Hf4N3 (R-3m): calculated and measured properties

### Lattice constant a
| source | value | notes |
|---|---|---|
| lab | 3.214 Å | rhombohedral |
| r2SCAN | 3.203 Å | calculated |

### Lattice constant c
| source | value | notes |
|---|---|---|
| lab | 31.16 Å | rhombohedral |
| r2SCAN | 31.01 Å | calculated |